DFT results

- LiGeSi2As3 (C2/m): r2SCAN+rVV10 mean surface energy of the equilibrium morphology 0.41 J m⁻², percentage area of the main crystallographic form in the equilibrium habit 32 %, flatness of the crystal's equilibrium form 1.28, elongation of the crystal's equilibrium form 2.48, equilibrium morphology sphericity 0.79, energy of formation of a 5 nm nanocrystal -0.133 eV/atom
- Li6Ca2Rh6As7 (P-6), face: (0 0 1): r2SCAN+rVV10 mean surface energy of the equilibrium morphology 1.14 J m⁻², flatness of the crystal's equilibrium form 1.06, elongation of the crystal's equilibrium form 1, equilibrium morphology sphericity 0.95, energy of formation of a 5 nm nanocrystal -0.609 eV/atom, {0001} Wulff area fraction 8 %